DFT results

HSE run on Al4CON2 (space group I-4) finished: calculated minimum direct band gap = 3.25 eV, crystal density = 3.16 g/cm³
r²SCAN+rVV10 run on AlMgLi3Te2Se2 (space group P2_1/c) finished: crystal density = 3.94 g/cm³, E_coh = 3.46 eV per atom
r²SCAN run on Si4BAsO12 (space group P1) finished: volume = 11.8 Å^3/atom
Our DFT code (PBEsol) run on C: diamond with 1 C and 3 H added, in charge state +1, structure d39f00 finished: energy difference ΔE with respect to the starting configuration = -1.00 eV
VASP (PBEsol, Makov-Payne) run on threefold-coordinated oxygen vacancy adjacent to Sn and Sc in HfO2 at Δμ(O) = −2 eV finished: first-electron trap depth = 1.56 eV, optical trap depth of the first electron = 2.92 eV, U parameter of the defect centre = -0.531 eV
HSE run on BaKP7 (space group P2_1/m) finished: calculated minimum direct band gap = 2.40 eV
r²SCAN run on Sn2Hf2N (space group P-3m1) finished: crystal density = 10.00 g/cm³, E_coh = 5.56 eV per atom, density of states at the Fermi energy = 0.333 per eV per atom
r²SCAN+rVV10 run on AuCd-type PtMo finished: calculated band gap E_g = 0.00 eV
HSE run on Sn4Sr3Te7 (space group R3) finished: calculated band gap E_g = 1.52 eV
HSE06+D3 run on kesterite Cu2ZnGeS4 (space group I-4) finished: ΔE_f = -0.58 eV per atom
r²SCAN+rVV10 run on In2Bi (space group P63/mmc) finished: magnetization M = 0.00 μB per atom
r²SCAN run on NiBaO2 (space group Cmcm) finished: magnetization M = 0.00 μB per atom
r²SCAN+rVV10 run on RbGeI3 (space group Pna2_1) finished: magnetization M = 0.00 μB per atom
r²SCAN run on YBi3(AsO4)4 (space group P-4) finished: magnetization M = 0.00 μB per atom
r²SCAN+rVV10 run on AcN (space group P6_3mc) finished: volume = 24.6 Å^3/atom
r²SCAN+rVV10 run on Ba2CeAs2H2 (space group R-3m) finished: crystal density = 5.11 g/cm³, E_coh = 3.91 eV per atom